Simulation summary

Compound	Space group	System	Functional	Remark	Isotropic hyperfine coupling constant of ¹⁷⁷Hf [MHz]	¹⁷⁷Hf dipolar HFC A_dip (A∥ = A_iso + 2A_dip) [MHz]
monoclinic HfO2	P2_1/c, #14	nearest-neighbor In_Hf–Zr_Hf pair, charge +1, spin 1, about C1 symmetry, nucleus: Hf with 7 O at 2.07 to 2.19 Å, 3.71 Å from the atom with the most spin	PBEsol on HSE06 geometries	the isotropic part lacks core polarization	-9.31	0.26